Calculations on MnZn (space group No. 221) with DFT (PBEsol) yield a net magnetic moment μ of 1.4 μB/atom. Calculations on the (100) surface of Mn2RuPtP2 (space group Pmn21) (3.6 Å film) with r2SCAN meta-GGA yield a net magnetic moment μ of 1.4 μB/atom. Calculations on a (001) slab of gadolinium orthogallate (space group No. 12) (17.3 Å thick) with r²SCAN+D3(BJ) yield a net magnetic moment μ of 1.4 μB/atom. With DFT (PBEsol), we obtain for a (110) slab of CoPt2Cu (space group No. 47) (4.3 Å thick) a net magnetic moment μ of 0.7 μB/atom.